Formula  Case  Method  Interatomic distance between B and the closest of the oxygen atoms neighboring it or its unrelaxed position [angstrom]  B–O distance for the 2nd nearest O atom among the neighbors of B and of its initial site [angstrom]  B–O distance for the 3rd nearest O atom among the neighbors of B and of its initial site [angstrom]  B–O distance (4th nearest O among the neighbors of B and of its original site) [angstrom]  B–O distance (5th nearest O among the neighbors of B and of its original site) [angstrom]  B–O distance (6th nearest O among the neighbors of B and of its original site) [angstrom]
bixbyite In2O3  boron substitutional on indium (B_In), C2-symmetric In site, q = +3, 1 unpaired electron(s), off-centre B  GGA-PBEsol  1.44  1.49  1.51  1.58  2.54  3.04